1. Mg2GeSiO6 in R3: SevenNet-0+D3(BJ) (machine-learned potential) lowest zone-center optical phonon frequency (negative if imaginary) 230.8 cm^-1
2. ZnMgO2 in R-3m: DFT (LDA) lowest zone-center optical phonon frequency (negative if imaginary) 173.0 cm^-1, average ε_∞ 3.916